DFT results

Compound, Space group, Method, Formation enthalpy [eV per atom]
KLiSr2F6, Cmc21, r²SCAN, -3.7